DFT results

[r²SCAN+D3(BJ)] rhombohedral Zr6RuIn (R-3, rhombohedral), In_i^{×}, 32-atom cell, from the pure elements (remark: doubtful: it includes the strain energy of another functional's geometry): defect formation enthalpy ΔHf = 0.97 eV
[HISS] Y3NiZn2Al3 (P-62m), (10-10) surface, 6.0 Å film (remark: doubtful: it includes the strain energy of another functional's geometry): specific surface energy = 1.42 J/m²
[MACE-MPA-0 (machine-learned potential)] monoclinic Ni7Li4Cu (Pm, monoclinic): speed of sound (shear waves, polycrystal) = 2.678 km/s, Debye temperature derived from elastic moduli = 393.9 K
[HSE06] Y6CSe5 (C2/m), (010) surface, 17.8 Å film: DOS within ~0.2 eV of EF = 0.473 states/eV per atom
[MS1] tetragonal NiCu2Zn3 (P4/mmm, tetragonal), (110) face, 7.5 Å film: workfunction = 4.43 eV
[PBEsol] tetragonal NiCu3 (P4/mmm, tetragonal), (110) face, 3.5 Å film: specific surface energy = 2.07 J/m²
[optPBE-vdW] hexagonal La5Sn3Br (P6_3/mcm, hexagonal), V_Sn^{×}, 36-atom cell, from the pure elements (remark: doubtful: it includes the strain energy of another functional's geometry): defect formation enthalpy ΔHf = 3.14 eV
[HSEsol] monoclinic Sc5CO5 (C2/m, monoclinic), (100) face, 14.2 Å film (remark: doubtful: it includes the strain energy of another functional's geometry): specific surface energy = 2.73 J/m²
[PBEsol] tetragonal CdZn4SSe4 (I-4m2, tetragonal): me* = 0.10 m₀
[PBEsol] tetragonal CeNi2Si2 (I4/mmm, tetragonal), (100) face, 6.0 Å film: average distance from each atom to its closest neighbor = 2.384 Å, height difference between the highest and lowest nuclei in the film = 4.102 Å, shortest interatomic contact = 2.198 Å
[SevenNet-0 (machine-learned potential)] RbKAuP (Ama2), S substituting for P, 1 in 8: substitution energy E_sub = -0.87 eV
[HISS] rhombohedral LiSc2NbO6 (R3, rhombohedral), Mo_Nb, 1 in 4 (remark: doubtful: differences from other cells or methods may come from unequal k-meshes, smearings or other settings): maximum local spin moment = 0.568 Bohr magnetons
[SevenNet-l3i5 (machine-learned potential)] tetragonal Rb2TcCl2Br4 (I4/mmm, tetragonal), (101) face, 17.5 Å film: specific surface energy = 0.04 J/m²
[r²SCAN] monoclinic CdHg2STe2 (C2, monoclinic), V_Te^{×}, 24-atom cell, from the pure elements: defect formation enthalpy ΔHf = 1.37 eV
[optPBE-vdW] monoclinic Ca2Ir2GaAl (C2/c, monoclinic), Ru_Ir, 1 in 8 (remark: doubtful: it includes the strain energy of another functional's geometry): substitution energy E_sub = 1.23 eV
[r²SCAN] Ga7BAs4Sb4 (Amm2), S substituting for As (site 1 of 3), 1 in 8: substitution energy E_sub = 0.39 eV
[PET-OMAD-S (machine-learned potential)] orthorhombic LaAlGe2 (Cmcm, orthorhombic), (001) face, 9.4 Å film: specific surface energy = 0.43 J/m²
[optB88-vdW] Zr2B (C2/m): cell volume per atom = 16.8 Å³ per atom
[PBEsol] tetragonal Ti2Mo2Ru (I4/mmm, tetragonal), Mg_Ti, 1 in 10: DOS within ~0.4 eV of EF = 0.640 states/eV per atom
[MACE-MPA-0 (machine-learned potential)] orthorhombic Li9SiGe2 (Immm, orthorhombic): ΔEf = -0.29 eV/atom
[r²SCAN] hexagonal HfZr2N3 (P-6m2, hexagonal): unit-cell parameter a = 3.171 Å, c-axis lattice parameter = 16.41 Å
[r²SCANh] orthorhombic Na2SnBr4 (Cmmm, orthorhombic), V_Br^{×} (4-fold site), 28-atom cell: calculated maximum gap around the Fermi energy = 1.646 eV, calculated electronic gap between occupied and empty levels = 1.125 eV, total spin moment per cell = 1 Bohr magnetons, maximum local spin moment = 0.188 Bohr magnetons
[WC] tetragonal TiTe4 (P4/mcc, tetragonal), (110) face, 9.1 Å film (remark: doubtful: it includes the strain energy of another functional's geometry): specific surface energy = 0.24 J/m²
[HSEsol] LaAg3Al (I4mm), (100) surface, 4.3 Å film (remark: doubtful: it includes the strain energy of another functional's geometry): specific surface energy = 1.05 J/m²